DFT results

When a (11-20)-oriented L11 PtCu surface [R-3m] (6.8 Å thick) is calculated with PBE, the electron work function is 4.66 eV. We ran revPBE on a (001)-oriented nickel monoboride surface [Cmcm] (10.4 Å thick) and found that its electron work function is 5.10 eV. We ran r2SCAN on the (100) surface of TaW2Si6 [C2/m] (4.0 Å film) and found that its electron work function is 4.67 eV. When a (010)-oriented Zr2CSi surface [Pmc2_1] (15.1 Å thick) is calculated with r2SCAN, the electron work function is 3.87 eV. When a (001)-oriented Ru2GeSi surface [P2_1] (9.5 Å thick) is calculated with PBE, the electron work function is 4.54 eV. When the (001) surface of CuSe2 [Pnnm] (9.5 Å film) is calculated with PBE, the electron work function is 5.09 eV. When a (001)-oriented MgCuAl2 surface [Cmcm] (3.5 Å thick) is calculated with LDA, the electron work function is 4.20 eV. When a (100)-oriented LaIrGe3 surface [I4mm] (11.2 Å thick) is calculated with r2SCAN, the electron work function is 4.01 eV. When a (100)-oriented SrAu2As2 surface [P4/nmm] (4.5 Å thick) is calculated with PBEsol, the electron work function is 3.95 eV. We ran revPBE on a (010)-oriented WMoGe2Si2 surface [Amm2] (7.0 Å thick) and found that its electron work function is 4.21 eV. We ran r2SCAN+rVV10 on the (001) surface of Al2Cu [P2/m] (13.1 Å film) and found that its electron work function is 4.31 eV. When a Li substitutional in a sheet of carbon (2.08% Li doping) is calculated with r2SCAN+rVV10 (remark: doubtful), the electron work function is 4.43 eV.